First-principles data

According to DFT (PBE), tetragonal CuNaS (space group P4/nmm) has a density of 3.84 g/cm³, an energy above competing phases of 70 meV/atom and a cohesive energy of 3.18 eV/atom.
At the r2SCAN+U level, hexagonal WFe$_5$NaO$_{11}$ (space group P6$_3$mc) shows a density of 5.42 g/cm³ and an energy above competing phases of 63 meV/atom.
At the DFT (r2SCAN) level, tetragonal InNi$_5$BaP$_2$ (space group P4/mmm) shows a density of 7.07 g/cm³, an energy above competing phases of 11 meV/atom, a cohesive energy of 4.42 eV/atom and a states at Fermi level of 0.59 per eV per atom.
According to r2SCAN+rVV10, hexagonal Lu$_2$LiSb$_3$ (space group P6$_3$/mmc) has a density of 7.52 g/cm³, an energy above competing phases of 87 meV/atom, a cohesive energy of 4.09 eV/atom and a states at Fermi level of 0.15 per eV per atom.
According to r2SCAN+rVV10, AcICl3 (space group P-1) has a density of 5.00 g/cm³, an energy above competing phases of 61 meV/atom and a cohesive energy of 4.15 eV/atom.
According to DFT (r2SCAN), orthorhombic AlMn$_6$V$_3$Si$_2$ (space group Immm) has a density of 5.86 g/cm³, an energy above competing phases of 32 meV/atom, a cohesive energy of 4.22 eV/atom and a states at Fermi level of 0.35 per eV per atom.
At the DFT (PBE) level, cubic perovskite CaCsBr$_3$ shows a density of 3.57 g/cm³, an energy above competing phases of -6 meV/atom and a cohesive energy of 3.35 eV/atom. In experiments on CaCsBr3 (Pm-3m), the density is 3.72 g/cm³ (Eu2+-doped).
According to r2SCAN+rVV10, monoclinic MnNiSe$_3$ (space group P2$_1$/c) has a density of 5.71 g/cm³ and a cohesive energy of 3.69 eV/atom.
According to r2SCAN+rVV10, tetragonal SnCs$_2$O$_2$F$_2$ (space group I4/mmm) has a density of 5.90 g/cm³, an energy above competing phases of 97 meV/atom and a cohesive energy of 4.19 eV/atom.
At the DFT (r2SCAN) level, monoclinic Pb$_3$As$_2$O$_8$ (space group C2) shows a density of 7.45 g/cm³, an energy above competing phases of -65 meV/atom and a cohesive energy of 4.29 eV/atom. When Pb3As2O8 (phase not stated) is measured, the density is 7.8 g/cm³.
According to DFT (r2SCAN), Sc2In3Pb3 (space group Pmmm) has a density of 8.74 g/cm³, an energy above competing phases of 70 meV/atom, a cohesive energy of 3.22 eV/atom and a states at Fermi level of 0.48 per eV per atom.
According to DFT (r2SCAN), Zr2Co3Al (space group P-3m1) has a density of 7.22 g/cm³, an energy above competing phases of 25 meV/atom, a cohesive energy of 5.28 eV/atom and a states at Fermi level of 0.32 per eV per atom.